Q: What does hybrid DFT (HSE06) give for Sr<sub>2</sub>ErPaBi<sub>4</sub> in #10 (remark: 4f levels left out)?
A: The computed E<sub>gap</sub> is 0.43 eV.

Q: What does hybrid DFT (HSE06) give for CsMnSb in #129?
A: The computed E<sub>gap</sub> is 1.41 eV.